{"formula": "Mo2 S1 Se3", "case": "atomically thin sheet, -1.6% equibiaxial in-plane strain", "xc": "DFT (PBEsol)", "remark": "doubtful", "ionization potential (IP) [eV]": 5.6}
{"formula": "MoW3Se8", "case": "sheet, on the lattice of MoW3S8", "xc": "LAK", "ionization potential (IP) [eV]": 5.2}
{"formula": "LaScGeI2", "case": "sheet", "xc": "DFT (PBEsol)", "remark": "doubtful", "ionization potential (IP) [eV]": 4.7}
{"formula": "Ge1 O2 Sr1", "case": "atomically thin sheet", "xc": "HSE06 hybrid DFT", "ionization potential (IP) [eV]": 3.9}